{"compound": "BSe", "space_group": "R-3m", "method": "r2SCAN+D3(BJ)", "remark": "without LO-TO splitting", "highest optical phonon frequency at Γ [cm⁻¹]": 1044}